Simulation summary

formula & system & functional & remark & result \\
\hline
reduced-density amorphous InGaZnO$_4$ (ρ = 5.53 g cm⁻³) & O atom (neighbours Ga at 1.82 Å (which has 4 O), Zn at 1.99 Å (5 O), In at 2.09 Å (5 O); 2.48 Å from the defect) at an O vacancy holding one H (charge +1; as H on metal; the missing O was bonded to 1 In and 2 Ga; nearest metals Ga at 1.7 Å, In at 2.2 Å, Ga at 2.5 Å, Zn at 3.0 Å and Ga at 3.5 Å) & LAK on r²SCAN geometries & such values missed their lab check; a learned potential made the glass & quadrupole coupling C_Q of ¹⁷O 5.01 MHz; field-gradient asymmetry η 0.51 \\
bare Ru(0001) & full inhibitor layer of trichloro(propyl)silane (bound by Si(nPr)Cl3 → SiC3H7Cl* + 2 Cl*), 1.57 nm² cell, 1.3 molecules per nm² & r²SCAN+rVV10 & the first product reacted further & mean length of the Si-Ru bonds to the surface 2.35 Å; mean length of the Cl-Ru bonds to the surface 2.51 Å; mean Bader charge of a molecule's largest adsorbed fragment 0.27 e; change in the cell's dipole moment from the uninhibited surface (positive if its positive end points outward) 0.51 e Å \\
OH-terminated α-cristobalite SiO$_2$(101), 4.9 single SiOH/nm² & reaction O-H* + Y(MeCp)3 → O-Y(MeCp)2* + MeCpH (first ligand exchange), surface supercell of 1.63 nm² & r²SCAN+rVV10 & - & zero-point correction to the activation barrier (from the adsorbed state) -0.15 eV; zero-point correction to the transition-state energy (relative to the separated reactants) -0.12 eV; zero-point correction to the adsorption energy before reaction 0.03 eV; zero-point correction to the reaction energy (from the separated reactants to the separated products) -0.04 eV \\
chlorinated monoclinic HfO2(-111), with 9.2 Cl per nm² & reaction Hf(HCOO)2* + 2 Cl* → Hf vacancy + HfCl2(HCOO)2(g) at a top Hf atom (originally bonded to 4 O and 3 Cl), 1.31 nm² cell & HSE06-D3(BJ)//r²SCAN+rVV10 & not checked against measurements; includes the strain of a crowded layer; may include a rearrangement of the surface & desorption energy of the etch product 3.31 eV \\
bare Mo(110) & one impact of a neutral 5 eV H atom, incident along the normal, aimed at a point 0.1 Å from the highest Mo atom, on a line that passes 0.10 Å from Mo at the top and 1.47 Å from Mo 2.1 Å below the top, slab at 0 K, depths below the host's highest atom, negative above it & r²SCAN molecular dynamics & one trajectory, not a mean; leaves out the loss to the electrons, which may be larger & depth of the projectile (at 10.5 fs) -2.46 Å \\
Si(100)-(2×1) passivated with one Cl per dimer atom (two per dimer) & etch step (*Si)2(*SiCl)GeCl → the surface without it + GeCl2(g) (GeCl2 leaving, with its neighbour's Cl; Ge in place of the reacting Si atom), cell area 1.18 nm² & r²SCAN+rVV10 & this method missed its lab check on desorption; for the first to leave a perfect terrace; other bonds change too & reaction energy (to the separated products) 5.09 eV \\